First-principles data

compound  symmetry  functional  calculated bandgap [eV]  measured
orthorhombic tridymite (SiO₂)  No. 20  HSE06@PBE  7.41  SiO2 (phase not stated): band gap 9.0 eV (300 K)